Relaxed structures from a DFT study of acetylacetone (enol) adsorbed on α-quartz SiO2(10-10) with 7.6 vicinal silanols per nm²

They can include metastable forms and reference structures, such as a clean host or a free molecule. Learned potentials proposed many of the starting structures, and made any amorphous part.

A slab (C5H28O72Si30), relaxed in r2SCAN+rVV10 with the first 50 atoms held:
135
Lattice="11.1211 0 0 0.9374 11.7659 0 0 0 30" pbc="T T F"
O 2.27 1.44 5
O 9.13 3.794 5
O 4.869 6.147 5
O 11.729 8.5 5
O 7.468 10.853 5
H 1.326 1.627 5.058
H 8.186 3.98 5.058
H 3.925 6.333 5.058
H 10.785 8.686 5.058
H 6.524 11.04 5.058
H 9.507 0.821 5.15
H 5.245 3.174 5.15
H 0.985 5.527 5.15
H 7.845 7.88 5.15
H 3.584 10.234 5.15
O 10.154 1.363 5.607
O 5.894 3.716 5.607
O 1.633 6.069 5.607
O 8.493 8.422 5.607
O 4.232 10.776 5.607
Si 2.844 0.477 6.166
Si 9.704 2.83 6.166
Si 5.443 5.183 6.166
Si 1.182 7.536 6.166
Si 8.042 9.889 6.166
O 4.239 1.069 6.729
O 11.099 3.422 6.729
O 6.838 5.776 6.729
O 2.577 8.129 6.729
O 9.437 10.482 6.729
O 1.736 0.404 7.335
O 8.596 2.757 7.335
O 4.335 5.111 7.335
O 11.195 7.464 7.335
O 6.935 9.817 7.335
O 6.589 1.14 7.897
O 2.328 3.493 7.897
O 9.188 5.846 7.897
O 4.928 8.199 7.897
O 11.788 10.553 7.897
Si 5.005 1.33 8.123
Si 0.744 3.684 8.123
Si 7.604 6.037 8.123
Si 3.343 8.39 8.123
Si 10.203 10.743 8.123
Si 8.002 1.723 8.425
Si 3.741 4.076 8.425
Si 10.601 6.429 8.425
Si 6.34 8.782 8.425
Si 2.079 11.135 8.425
O 4.744 2.836 8.649
O 3.083 9.896 8.649
O 9.007 0.483 8.653
O 0.481 5.188 8.654
O 7.344 7.542 8.652
O 4.464 0.288 9.238
O 11.326 2.633 9.218
O 7.05 4.991 9.219
O 2.791 7.344 9.22
O 9.616 9.688 9.195
O 0.958 0.154 9.82
O 7.809 2.511 9.817
O 3.542 4.867 9.816
O 10.384 7.211 9.816
O 6.124 9.561 9.819
Si 0.672 1.637 10.394
Si 7.457 3.977 10.401
Si 3.193 6.332 10.406
Si 10.021 8.68 10.384
Si 5.823 11.033 10.418
O 2.027 2.206 11.08
O 11.335 9.277 11.107
O 7.176 11.574 11.121
O 8.766 4.548 11.164
O 4.499 6.896 11.179
O 10.579 1.557 11.447
O 6.18 3.849 11.382
O 1.914 6.207 11.385
O 8.77 8.546 11.392
O 4.598 10.924 11.464
O 2.606 9.296 12.2
O 9.552 11.735 12.243
O 11.124 4.656 12.404
O 6.847 7.019 12.413
Si 1.044 9.591 12.449
Si 7.03 0.192 12.474
O 4.305 2.299 12.466
Si 2.716 2.558 12.502
Si 9.535 4.901 12.539
Si 10.048 0.603 12.641
Si 5.258 7.245 12.561
Si 5.777 2.952 12.67
Si 1.462 5.32 12.662
Si 8.306 7.678 12.681
Si 4.009 9.998 12.659
O 6.835 1.752 12.835
O 2.509 4.112 12.866
O 9.335 6.455 12.914
O 0.888 11.143 12.861
O 5.031 8.786 12.972
O 2.066 1.62 13.675
O 9 3.938 13.749
O 11.637 8.639 13.675
O 7.454 11.05 13.717
O 4.742 6.253 13.758
H 1.119 1.698 13.876
H 10.708 8.711 13.946
O 10.118 1.457 14.017
H 9.687 2.337 14.009
O 5.99 3.84 14.008
H 8.055 3.972 13.98
O 1.609 6.2 14.011
H 3.805 6.276 14.007
H 1.199 7.091 13.998
O 8.444 8.591 14.005
H 8.049 9.495 13.977
O 3.835 10.836 14.016
H 3.508 11.755 13.952
H 5.516 4.697 14.053
H 7.005 11.551 14.462
O 5.265 0.692 15.518
H 4.705 2.228 15.564
H 5.826 9.886 15.62
O 3.976 2.856 15.846
H 1.452 3.384 16.131
C 4.407 0.101 16.236
C 3.111 2.143 16.533
C 5.528 10.411 16.527
C 3.301 0.804 16.781
H 4.624 9.958 16.926
C 1.931 2.915 16.994
H 6.334 10.303 17.259
H 2.561 0.267 17.355
H 1.215 2.285 17.514
H 2.255 3.726 17.65

A slab (C5H28O72Si30), relaxed in r2SCAN+rVV10 with the first 50 atoms held:
135
Lattice="11.1211 0 0 0.9374 11.7659 0 0 0 30" pbc="T T F"
O 2.27 1.44 5
O 9.13 3.794 5
O 4.869 6.147 5
O 11.729 8.5 5
O 7.468 10.853 5
H 1.326 1.627 5.058
H 8.186 3.98 5.058
H 3.925 6.333 5.058
H 10.785 8.686 5.058
H 6.524 11.04 5.058
H 9.507 0.821 5.15
H 5.245 3.174 5.15
H 0.985 5.527 5.15
H 7.845 7.88 5.15
H 3.584 10.234 5.15
O 10.154 1.363 5.607
O 5.894 3.716 5.607
O 1.633 6.069 5.607
O 8.493 8.422 5.607
O 4.232 10.776 5.607
Si 2.844 0.477 6.166
Si 9.704 2.83 6.166
Si 5.443 5.183 6.166
Si 1.182 7.536 6.166
Si 8.042 9.889 6.166
O 4.239 1.069 6.729
O 11.099 3.422 6.729
O 6.838 5.776 6.729
O 2.577 8.129 6.729
O 9.437 10.482 6.729
O 1.736 0.404 7.335
O 8.596 2.757 7.335
O 4.335 5.111 7.335
O 11.195 7.464 7.335
O 6.935 9.817 7.335
O 6.589 1.14 7.897
O 2.328 3.493 7.897
O 9.188 5.846 7.897
O 4.928 8.199 7.897
O 11.788 10.553 7.897
Si 5.005 1.33 8.123
Si 0.744 3.684 8.123
Si 7.604 6.037 8.123
Si 3.343 8.39 8.123
Si 10.203 10.743 8.123
Si 8.002 1.723 8.425
Si 3.741 4.076 8.425
Si 10.601 6.429 8.425
Si 6.34 8.782 8.425
Si 2.079 11.135 8.425
O 4.744 2.836 8.65
O 3.082 9.896 8.649
O 9.007 0.483 8.653
O 0.482 5.188 8.654
O 7.343 7.542 8.652
O 4.462 0.287 9.236
O 11.327 2.633 9.219
O 7.051 4.991 9.22
O 2.792 7.344 9.221
O 9.616 9.688 9.195
O 0.959 0.154 9.82
O 7.808 2.51 9.817
O 3.542 4.866 9.816
O 10.384 7.21 9.816
O 6.125 9.561 9.819
Si 0.675 1.638 10.394
Si 7.459 3.976 10.402
Si 3.195 6.332 10.407
Si 10.021 8.68 10.383
Si 5.824 11.034 10.417
O 2.03 2.205 11.081
O 11.335 9.276 11.107
O 7.178 11.578 11.115
O 8.771 4.545 11.162
O 4.502 6.894 11.179
O 10.584 1.56 11.449
O 6.186 3.847 11.388
O 1.916 6.205 11.386
O 8.77 8.544 11.391
O 4.599 10.924 11.464
O 2.607 9.295 12.196
O 9.556 11.738 12.234
O 11.129 4.652 12.405
O 6.85 7.017 12.416
Si 1.045 9.59 12.447
Si 7.034 0.189 12.469
O 4.307 2.295 12.465
Si 2.719 2.556 12.503
Si 9.539 4.897 12.537
Si 10.051 0.603 12.639
Si 5.261 7.243 12.561
Si 5.778 2.948 12.674
Si 1.466 5.318 12.663
Si 8.31 7.675 12.681
Si 4.01 9.996 12.657
O 6.835 1.746 12.841
O 2.514 4.11 12.867
O 9.34 6.452 12.911
O 0.89 11.142 12.86
O 5.032 8.785 12.97
O 2.07 1.619 13.678
O 9.003 3.936 13.747
O 11.64 8.638 13.674
O 7.465 11.036 13.705
O 4.743 6.253 13.758
H 1.122 1.697 13.877
H 10.71 8.708 13.943
O 10.117 1.454 14.017
H 9.687 2.334 14.009
O 5.984 3.835 14.014
H 8.059 3.971 13.981
O 1.612 6.199 14.011
H 3.805 6.277 14.006
H 1.202 7.09 13.997
O 8.453 8.587 14.005
H 8.062 9.493 13.972
O 3.834 10.833 14.014
H 3.509 11.752 13.952
H 5.514 4.693 14.055
H 7.022 11.528 14.462
O 5.294 0.633 15.53
H 4.721 2.158 15.602
H 5.846 9.82 15.556
O 3.989 2.776 15.898
C 4.441 0.017 16.233
H 1.452 3.264 16.201
C 5.57 10.322 16.483
C 3.133 2.044 16.576
C 3.332 0.701 16.797
H 4.676 9.857 16.893
C 1.95 2.799 17.056
H 6.394 10.195 17.191
H 2.597 0.147 17.361
H 1.247 2.159 17.582
H 2.271 3.612 17.71

A slab (C5H28O72Si30), relaxed in r2SCAN+rVV10 with the first 50 atoms held:
135
Lattice="11.1211 0 0 0.9374 11.7659 0 0 0 30" pbc="T T F"
O 2.27 1.44 5
O 9.13 3.794 5
O 4.869 6.147 5
O 11.729 8.5 5
O 7.468 10.853 5
H 1.326 1.627 5.058
H 8.186 3.98 5.058
H 3.925 6.333 5.058
H 10.785 8.686 5.058
H 6.524 11.04 5.058
H 9.507 0.821 5.15
H 5.245 3.174 5.15
H 0.985 5.527 5.15
H 7.845 7.88 5.15
H 3.584 10.234 5.15
O 10.154 1.363 5.607
O 5.894 3.716 5.607
O 1.633 6.069 5.607
O 8.493 8.422 5.607
O 4.232 10.776 5.607
Si 2.844 0.477 6.166
Si 9.704 2.83 6.166
Si 5.443 5.183 6.166
Si 1.182 7.536 6.166
Si 8.042 9.889 6.166
O 4.239 1.069 6.729
O 11.099 3.422 6.729
O 6.838 5.776 6.729
O 2.577 8.129 6.729
O 9.437 10.482 6.729
O 1.736 0.404 7.335
O 8.596 2.757 7.335
O 4.335 5.111 7.335
O 11.195 7.464 7.335
O 6.935 9.817 7.335
O 6.589 1.14 7.897
O 2.328 3.493 7.897
O 9.188 5.846 7.897
O 4.928 8.199 7.897
O 11.788 10.553 7.897
Si 5.005 1.33 8.123
Si 0.744 3.684 8.123
Si 7.604 6.037 8.123
Si 3.343 8.39 8.123
Si 10.203 10.743 8.123
Si 8.002 1.723 8.425
Si 3.741 4.076 8.425
Si 10.601 6.429 8.425
Si 6.34 8.782 8.425
Si 2.079 11.135 8.425
O 9.007 0.483 8.649
O 4.746 2.837 8.651
O 0.484 5.19 8.651
O 7.34 7.54 8.655
O 3.082 9.895 8.652
O 4.435 0.281 9.213
O 11.317 2.639 9.228
O 7.066 4.986 9.223
O 2.8 7.344 9.223
O 9.626 9.689 9.2
O 0.93 0.153 9.819
O 7.818 2.502 9.821
O 3.555 4.867 9.818
O 10.387 7.212 9.815
O 6.125 9.566 9.817
Si 0.661 1.637 10.405
Si 7.526 3.982 10.394
Si 3.221 6.337 10.406
Si 10.031 8.682 10.389
Si 5.787 11.037 10.401
O 2.041 2.197 11.045
O 8.878 4.54 11.091
O 11.343 9.257 11.131
O 7.116 11.62 11.11
O 4.539 6.899 11.164
O 6.307 3.882 11.442
O 1.953 6.221 11.4
O 8.765 8.555 11.383
O 4.55 10.915 11.428
O 10.616 1.571 11.514
O 9.537 11.729 12.081
O 4.356 2.309 12.313
O 2.593 9.318 12.271
Si 7.043 0.186 12.425
Si 2.764 2.554 12.438
O 11.19 4.646 12.417
O 6.874 7.019 12.444
Si 9.601 4.896 12.491
Si 1.02 9.58 12.493
Si 9.996 0.592 12.648
Si 5.284 7.264 12.551
Si 5.799 2.947 12.659
Si 1.528 5.308 12.666
Si 8.346 7.666 12.671
Si 4.015 10.012 12.666
O 2.599 4.114 12.838
O 9.388 6.449 12.85
O 6.818 1.718 12.902
O 5.055 8.808 12.942
O 11.929 11.118 12.922
O 2.081 1.642 13.597
O 9.003 3.961 13.694
O 11.631 8.589 13.697
O 7.551 10.971 13.656
O 4.739 6.288 13.751
H 8.066 4.054 13.925
H 3.487 11.763 13.884
O 9.767 1.369 14.038
H 9.523 2.312 13.979
O 5.872 3.834 14.015
H 5.451 4.721 13.976
O 1.692 6.18 14.023
H 3.794 6.333 13.973
H 1.258 7.062 14.02
O 8.542 8.547 14.011
H 10.697 8.633 13.96
H 8.157 9.454 13.978
O 3.922 10.895 14.006
H 7.031 11.345 14.394
H 2.367 1.878 14.508
H 4.448 0.748 15.694
H 8.035 0.978 15.721
H 3.032 4.442 15.695
O 5.398 0.378 15.804
O 3.449 1.887 15.828
C 4.144 2.774 16.399
C 6.077 1.315 16.455
C 3.549 4.128 16.604
C 7.504 0.998 16.679
C 5.469 2.488 16.823
H 4.293 4.87 16.885
H 7.604 0.004 17.119
H 7.978 1.737 17.32
H 6.053 3.25 17.317
H 2.793 4.067 17.392

A slab (C5H28O72Si30), relaxed in r2SCAN+rVV10 with the first 50 atoms held:
135
Lattice="11.1211 0 0 0.9374 11.7659 0 0 0 30" pbc="T T F"
O 2.27 1.44 5
O 9.13 3.794 5
O 4.869 6.147 5
O 11.729 8.5 5
O 7.468 10.853 5
H 1.326 1.627 5.058
H 8.186 3.98 5.058
H 3.925 6.333 5.058
H 10.785 8.686 5.058
H 6.524 11.04 5.058
H 9.507 0.821 5.15
H 5.245 3.174 5.15
H 0.985 5.527 5.15
H 7.845 7.88 5.15
H 3.584 10.234 5.15
O 10.154 1.363 5.607
O 5.894 3.716 5.607
O 1.633 6.069 5.607
O 8.493 8.422 5.607
O 4.232 10.776 5.607
Si 2.844 0.477 6.166
Si 9.704 2.83 6.166
Si 5.443 5.183 6.166
Si 1.182 7.536 6.166
Si 8.042 9.889 6.166
O 4.239 1.069 6.729
O 11.099 3.422 6.729
O 6.838 5.776 6.729
O 2.577 8.129 6.729
O 9.437 10.482 6.729
O 1.736 0.404 7.335
O 8.596 2.757 7.335
O 4.335 5.111 7.335
O 11.195 7.464 7.335
O 6.935 9.817 7.335
O 6.589 1.14 7.897
O 2.328 3.493 7.897
O 9.188 5.846 7.897
O 4.928 8.199 7.897
O 11.788 10.553 7.897
Si 5.005 1.33 8.123
Si 0.744 3.684 8.123
Si 7.604 6.037 8.123
Si 3.343 8.39 8.123
Si 10.203 10.743 8.123
Si 8.002 1.723 8.425
Si 3.741 4.076 8.425
Si 10.601 6.429 8.425
Si 6.34 8.782 8.425
Si 2.079 11.135 8.425
O 9.007 0.483 8.65
O 4.746 2.837 8.651
O 0.484 5.189 8.652
O 7.341 7.541 8.654
O 3.082 9.895 8.651
O 4.446 0.284 9.223
O 11.316 2.637 9.224
O 7.065 4.987 9.222
O 2.799 7.344 9.224
O 9.622 9.688 9.196
O 0.935 0.152 9.819
O 7.817 2.505 9.82
O 3.553 4.867 9.818
O 10.385 7.212 9.815
O 6.123 9.563 9.817
Si 0.667 1.637 10.399
Si 7.517 3.984 10.396
Si 3.22 6.336 10.406
Si 10.025 8.682 10.386
Si 5.795 11.033 10.409
O 2.054 2.202 11.026
O 8.863 4.543 11.105
O 11.335 9.26 11.127
O 7.128 11.596 11.125
O 4.538 6.896 11.164
O 6.287 3.889 11.433
O 1.954 6.216 11.403
O 8.758 8.554 11.379
O 4.557 10.913 11.436
O 10.626 1.571 11.51
O 9.55 11.723 12.091
O 2.592 9.302 12.241
O 4.356 2.307 12.334
Si 7.054 0.184 12.437
Si 2.764 2.556 12.425
O 11.182 4.655 12.421
O 6.871 7.018 12.443
Si 9.592 4.906 12.501
Si 1.024 9.576 12.482
Si 10.01 0.59 12.644
Si 5.281 7.257 12.554
Si 5.807 2.946 12.656
Si 1.523 5.308 12.669
Si 8.337 7.676 12.673
Si 4.007 10.001 12.661
O 2.586 4.106 12.847
O 6.845 1.732 12.866
O 9.381 6.46 12.861
O 11.946 11.116 12.915
O 5.045 8.798 12.951
O 2.05 1.627 13.559
O 9.006 3.969 13.708
O 4.739 6.271 13.749
O 11.638 8.589 13.69
O 7.551 11.012 13.693
H 8.064 4.042 13.93
H 3.443 11.742 13.866
O 9.803 1.381 14.031
H 9.554 2.323 13.964
O 5.902 3.819 14.02
H 5.474 4.702 14
O 1.691 6.178 14.029
H 3.795 6.317 13.973
H 1.262 7.062 14.023
O 8.521 8.567 14.006
H 10.707 8.642 13.959
H 8.131 9.474 13.982
O 3.871 10.874 14.003
H 2.236 1.891 14.476
H 7.099 11.454 14.454
H 8.033 1.329 15.595
O 5.448 0.618 15.663
H 4.092 1.139 15.677
O 3.378 1.867 15.906
H 2.907 4.475 16.072
C 6.061 1.48 16.366
C 7.527 1.322 16.565
C 4.031 2.77 16.613
C 5.356 2.579 16.921
H 7.727 0.343 17.007
C 3.237 3.964 16.983
H 7.948 2.101 17.196
H 5.885 3.328 17.491
H 2.335 3.662 17.519
H 3.813 4.656 17.592

A slab (C5H28O72Si30), relaxed in r2SCAN+rVV10 with the first 50 atoms held:
135
Lattice="11.1211 0 0 0.9374 11.7659 0 0 0 30" pbc="T T F"
O 2.27 1.44 5
O 9.13 3.794 5
O 4.869 6.147 5
O 11.729 8.5 5
O 7.468 10.853 5
H 1.326 1.627 5.058
H 8.186 3.98 5.058
H 3.925 6.333 5.058
H 10.785 8.686 5.058
H 6.524 11.04 5.058
H 9.507 0.821 5.15
H 5.245 3.174 5.15
H 0.985 5.527 5.15
H 7.845 7.88 5.15
H 3.584 10.234 5.15
O 10.154 1.363 5.607
O 5.894 3.716 5.607
O 1.633 6.069 5.607
O 8.493 8.422 5.607
O 4.232 10.776 5.607
Si 2.844 0.477 6.166
Si 9.704 2.83 6.166
Si 5.443 5.183 6.166
Si 1.182 7.536 6.166
Si 8.042 9.889 6.166
O 4.239 1.069 6.729
O 11.099 3.422 6.729
O 6.838 5.776 6.729
O 2.577 8.129 6.729
O 9.437 10.482 6.729
O 1.736 0.404 7.335
O 8.596 2.757 7.335
O 4.335 5.111 7.335
O 11.195 7.464 7.335
O 6.935 9.817 7.335
O 6.589 1.14 7.897
O 2.328 3.493 7.897
O 9.188 5.846 7.897
O 4.928 8.199 7.897
O 11.788 10.553 7.897
Si 5.005 1.33 8.123
Si 0.744 3.684 8.123
Si 7.604 6.037 8.123
Si 3.343 8.39 8.123
Si 10.203 10.743 8.123
Si 8.002 1.723 8.425
Si 3.741 4.076 8.425
Si 10.601 6.429 8.425
Si 6.34 8.782 8.425
Si 2.079 11.135 8.425
O 9.007 0.483 8.651
O 4.746 2.837 8.651
O 0.481 5.188 8.653
O 7.343 7.542 8.653
O 3.081 9.894 8.652
O 4.427 0.279 9.208
O 11.329 2.635 9.224
O 7.058 4.99 9.225
O 2.793 7.342 9.22
O 9.632 9.69 9.206
O 0.952 0.153 9.821
O 7.819 2.51 9.818
O 3.542 4.861 9.817
O 10.393 7.213 9.817
O 6.125 9.566 9.818
Si 0.676 1.637 10.399
Si 7.489 3.98 10.403
Si 3.206 6.329 10.404
Si 10.055 8.686 10.392
Si 5.826 11.048 10.392
O 7.199 11.648 11.008
O 2.036 2.198 11.081
O 8.82 4.549 11.134
O 11.381 9.271 11.105
O 4.528 6.883 11.153
O 6.244 3.854 11.422
O 1.94 6.206 11.399
O 8.811 8.563 11.414
O 10.594 1.564 11.468
O 4.642 10.951 11.483
O 2.646 9.341 12.231
O 9.558 11.713 12.185
Si 7.038 0.184 12.388
O 4.339 2.291 12.409
O 11.16 4.641 12.413
O 6.886 6.992 12.375
Si 2.752 2.544 12.489
Si 9.571 4.894 12.521
Si 5.298 7.234 12.529
Si 1.075 9.599 12.457
Si 10.035 0.596 12.638
Si 5.8 2.935 12.682
Si 1.498 5.307 12.672
Si 8.335 7.661 12.674
Si 4.071 10.006 12.676
O 6.844 1.717 12.858
O 2.544 4.095 12.865
O 9.375 6.447 12.899
O 5.082 8.775 12.922
O 11.998 11.142 12.882
O 7.414 10.956 13.545
O 2.157 1.594 13.679
O 9.001 3.939 13.723
O 4.782 6.247 13.731
O 11.676 8.628 13.673
H 1.234 1.694 13.95
H 8.056 3.993 13.948
O 10.012 1.43 14.024
H 9.63 2.332 13.984
O 5.967 3.818 14.031
H 5.527 4.695 14.027
O 1.649 6.187 14.02
H 3.853 6.3 14.004
H 1.245 7.08 14.004
O 8.439 8.546 14.022
H 10.751 8.697 13.95
H 8.038 9.443 13.961
H 3.68 11.747 14.027
O 3.974 10.817 14.058
H 6.833 11.365 14.228
O 5.271 0.304 15.63
H 5.591 10.504 15.743
H 7.912 1.447 15.899
O 5.775 9.58 16.08
C 6.257 0.244 16.415
H 6.496 2.361 16.429
H 7.567 7.667 16.505
C 7.09 1.47 16.625
C 6.867 9.623 16.811
C 7.571 10.785 17.032
C 7.275 8.301 17.346
H 7.534 1.5 17.62
H 8.449 10.749 17.661
H 6.428 7.822 17.84
H 8.11 8.387 18.036
